Computed values

formula & method & remark & energy of adsorption from the free atom (negative for stable adsorption) [eV] \\
\hline
single Ru adatom on Cu(111) with 0.25 ML Zn substituted into the top layer & RPBE & the same calculation in r2SCAN+rVV10 missed its lab check on metal adatoms; the added element's arrangement is assumed & -2.978 \\